Simulation summary

hybrid DFT (HSE06) gives the Ca–Cu complex (Ca_{Al}–Cuᵢ) in corundum (aluminium oxide) (charge +1, spin 1/2, about C1 symmetry, nucleus: Ca with 6 O at 2.06 to 2.31 Å, part of the defect, 3.86 Å from the atom with the most spin) a quadrupole coupling eQVzz/h of ⁴³Ca of -4.10 MHz, a field-gradient asymmetry η of 0.17, a net spin on the atom (in its Voronoi cell) of 0.002 electrons and a net d spin on the atom (in its PAW sphere) of 0.001 electrons. hybrid DFT (HSE06) gives Ca on Al's site next to Mg on Al's site in wurtzite AlN (P63mc) (charge -1, spin 1/2, about Cs symmetry, nucleus: Ca with 5 N at 2.18 to 2.89 Å, part of the defect, 2.19 Å from the atom with the most spin) a quadrupole coupling eQVzz/h of ⁴³Ca of -3.13 MHz, a field-gradient asymmetry η of 0.64, a net spin on the atom (in its Voronoi cell) of 0.049 electrons, a net s spin on the atom (in its PAW sphere) of 0.006 electrons, a net p spin on the atom (in its PAW sphere) of 0.014 electrons and a net d spin on the atom (in its PAW sphere) of 0.033 electrons.